| crystal | space group | case | theory | remark | isotropic ²⁹Si hyperfine coupling a [MHz] | axial ²⁹Si hyperfine coupling b (A∥ = a + 2b) [MHz] |
|---|---|---|---|---|---|---|
| silicon | - | Zn-Cr pair (Zn$_{Si}$–Cr$_{i}$), charge 0, spin 2, about Cs symmetry, nucleus: Si with 3 Si at 2.34 to 2.38 Å, 1 Zn at 2.43 Å and 1 Cr at 2.70 Å, 2.7 Å from the atom with the most spin | DD-PBE0 on HSE06 geometries | the isotropic part lacks core polarization | -0.73 | -2.47 |
| 4H-silicon carbide | P6$_3$mc, #186 | C-Ti pair (C$_{Si}$–Ti$_{Si}$), 4H polytype, charge -1, spin 1/2, on the quasi-cubic site of Si and the quasi-cubic site of Si, about C1 symmetry, nucleus: Si with 4 C at 1.83 to 1.90 Å, 3.16 Å from the atom with the most spin | HSE06 hybrid DFT | the isotropic part lacks core polarization | -35.8 | -2.00 |